DFT results

crystal; symmetry; case; method; remark; result
ordered ZnGeAs0.5P1.5; C2, No. 5; -; HSE06; -; calculated band gap 1.78 eV
ordered ZnTe0.5S0.5; Cm, No. 8; -; Boltzmann equation in r2SCAN+rVV10; -; "share of the lattice thermal conductivity that is tunnelling between modes at 300 K by the Boltzmann equation in r2SCAN 0.84 %; ratio of the best direction's lattice thermal conductivity to the worst's at 300 K by the Boltzmann equation in r2SCAN 1.29; lattice thermal conductivity in its worst direction at 300 K by the Boltzmann equation in r2SCAN 9.69 W/(m K); mean width of the phonons, as a share of their frequency, at 300 K by the Boltzmann equation in r2SCAN 1.50 %; mean lattice thermal conductivity at 300 K by the Boltzmann equation in r2SCAN 11.03 W/(m K)"
Cu2CdSnTe2Se2(012) slab; Fmm2, No. 42; -; r2SCAN; -; surface energy 0.37 J/m²
AlMoO3; P21/m, No. 11; -; r2SCAN; -; "shear modulus 81 GPa; Young's modulus 204 GPa"
indium(III) phosphide; -; -; at 0 K, r2SCAN+rVV10; -; "largest clamped Pockels coefficient r 2.79 pm/V; largest clamped n³r 83.3 pm/V; clamped n³r over the permittivity along the field in the best direction 6.66 pm/V"
Y3SbO7; Cmcm, No. 63; -; r2SCAN; -; volume 13.2 Å³ per atom
AlB2-type scandium diboride; -; -; isotropic Eliashberg theory in r2SCAN; -; superconducting temperature by isotropic Eliashberg theory in r2SCAN, with any correction for spin-orbit coupling 0.1 K
chalcopyrite copper aluminum sulfide; -; temperature: 300; Boltzmann equation in the hybrid HSE06; -; "mean lattice thermal conductivity at 300 K by the Boltzmann equation in HSE06 5.97 W/(m K); lattice thermal conductivity in its worst direction at 300 K by the Boltzmann equation in HSE06 5.95 W/(m K); ratio of the best direction's lattice thermal conductivity to the worst's at 300 K by the Boltzmann equation in HSE06 1.01; mean width of the phonons, as a share of their frequency, at 300 K by the Boltzmann equation in HSE06 2.60 %; share of the lattice thermal conductivity that is tunnelling between modes at 300 K by the Boltzmann equation in HSE06 2.00 %"
ScCuSi; Pnma, No. 62; -; r2SCAN; -; "plasma energy in r2SCAN 2.09 eV; resistivity at 300 K of a square wire 8 nm wide in r2SCAN 71.9 μΩ cm; phonon-limited resistivity at 77 K by Ziman's formula 5.64 μΩ cm; Drude lifetime of the electrons at 300 K in r2SCAN 22.6 fs; rise of the phonon-limited resistivity with temperature at 300 K in r2SCAN 0.392 % per K; ratio of the highest to the lowest resistivity by direction in r2SCAN 2.21"
Ba2HgO2I2; C2/m; -; HSEsol; -; volume 28.2 Å³ per atom
Ca11Al14O32; C2; -; HSE06; -; magnetic moment 0.00 μB per atom
V2WO8; Cm, No. 8; -; HSE06; -; "birefringence at 248 nm on HSE06's bands 0.757; refractive index at 248 nm on HSE06's bands 2.69"
CuInSnSe4; I-4, No. 82; -; Kwant, on bands from HSE06 with spin-orbit coupling; -; "peak forward tunnelling current 3.98 log₁₀ of A/cm²; tunnelling resistance at zero bias -5.4 log₁₀ of Ω cm²; tunnelling current at a reverse bias of 0.3 V 5.5 log₁₀ of A/cm²"
Pt3ZnB; Cmcm; -; r2SCAN; -; bulk modulus 194 GPa
Sc2O; I41/amd, No. 141; -; r2SCAN; -; "shear modulus 74 GPa; Young's modulus 185 GPa"
AgGa2AsTe2; I-4m2, No. 119; -; r2SCAN+rVV10; -; "lattice thermal conductivity along a at 300 K by the Boltzmann equation in r2SCAN 3.06 W/(m K); lattice thermal conductivity along b at 300 K by the Boltzmann equation in r2SCAN 3.06 W/(m K); lattice thermal conductivity along c at 300 K by the Boltzmann equation in r2SCAN 1.18 W/(m K); free path beyond which half of the heat is carried at 300 K by the Boltzmann equation in r2SCAN 18.0 nm; mean lattice thermal conductivity with one isotope of each element at 300 K by the Boltzmann equation in r2SCAN 2.46 W/(m K); share of the heat-carrying phonons' scattering that is by four-phonon collisions at 300 K by the Boltzmann equation in r2SCAN 24.0 %"
BiInS2; P21/m, No. 11; -; r2SCAN+rVV10; -; volume 26.4 Å³ per atom
AuSb; P63/mmc; (20-21) surface; r2SCAN; perhaps lowered by a distortion; surface energy 0.38 J/m²
Ca4TiN4; P-1, No. 2; -; r2SCAN; -; lattice thermal conductivity in its best direction at 300 K by the Boltzmann equation in r2SCAN 5.50 W/(m K)
Sb2AsTe(0001) slab; P-3m1, No. 164; -; r2SCAN+rVV10; -; surface energy 0.17 J/m²
Y2Ir2Sn; Immm; -; r2SCAN+rVV10; -; "density 10.64 g/cm³; energy above competing phases 22 meV/atom; cohesive energy 6.35 eV/atom; states at Fermi level 0.58 per eV per atom"
CsAgTe3; C2/c; -; perturbation theory (r2SCAN); -; electronic permittivity, as AMSET was given it 11.4
inverse trirutile V2WO6; -; -; r2SCAN+U; -; "free path beyond which half of the heat is carried at 300 K by the Boltzmann equation in r2SCAN+U 32.8 nm; share of the heat-carrying phonons' scattering that is by four-phonon collisions at 300 K by the Boltzmann equation in r2SCAN+U 4.9 %; rise in the lattice thermal conductivity in r2SCAN+U at 300 K with one isotope of each element 0.53 %"
Ca2AlTaO6; P21/c, No. 14; -; r2SCANh, of the electrons alone, at long wavelengths; -; "birefringence 0.013; refractive index 1.959"
scandium digermanate; P-1, No. 2; -; r2SCAN; -; "density 4.39 g/cm³; energy above competing phases 90 meV/atom; cohesive energy 5.93 eV/atom"
Cu2ZnSiSeS3; Cm, No. 8; temperature: 300, mass of: Si, mass: 72.6; Boltzmann equation in r2SCAN, with Si's mass set to 72.6; -; "mean lattice thermal conductivity at 300 K by the Boltzmann equation in r2SCAN, with one element's mass changed 7.12 W/(m K); lattice thermal conductivity in its best direction at 300 K by the Boltzmann equation in r2SCAN, with one element's mass changed 7.86 W/(m K); lattice thermal conductivity in its worst direction at 300 K by the Boltzmann equation in r2SCAN, with one element's mass changed 6.60 W/(m K); ratio of the best direction's lattice thermal conductivity to the worst's at 300 K by the Boltzmann equation in r2SCAN, with one element's mass changed 1.19; mean lattice thermal conductivity with one isotope of each element at 300 K by the Boltzmann equation in r2SCAN, with one element's mass changed 7.19 W/(m K); mean width of the phonons, as a share of their frequency, at 300 K by the Boltzmann equation in r2SCAN, with one element's mass changed 2.45 %"
scheelite strontium tungsten oxide(001) slab; -; -; r2SCAN; -; ionization energy 7.51 eV
NaAg3O2; Ibam; -; r2SCAN; -; static dielectric constant 8.0
Al2BiAs; P-4m2, No. 115; -; HSE06; -; "calculated least direct gap 0.79 eV; calculated band gap with spin-orbit coupling 0.26 eV"
Fe2NiB; I-4; (112) surface; r2SCAN; -; surface energy 2.52 J/m²
CeB2O4Cl; P-1, No. 2; -; HSE06+D3; -; "calculated least direct gap 4.58 eV; density 4.16 g/cm³; energy above competing phases 24 meV/atom"
SrBiO3; P21/c, No. 14; -; HSE06; -; "lattice thermal conductivity along a at 300 K by the Boltzmann equation in HSE06 1.81 W/(m K); lattice thermal conductivity along b at 300 K by the Boltzmann equation in HSE06 1.73 W/(m K); lattice thermal conductivity along c at 300 K by the Boltzmann equation in HSE06 1.77 W/(m K); free path beyond which half of the heat is carried at 300 K by the Boltzmann equation in HSE06 10.3 nm; mean lattice thermal conductivity with one isotope of each element at 300 K by the Boltzmann equation in HSE06 1.78 W/(m K); share of the heat-carrying phonons' scattering that is by four-phonon collisions at 300 K by the Boltzmann equation in HSE06 16.9 %"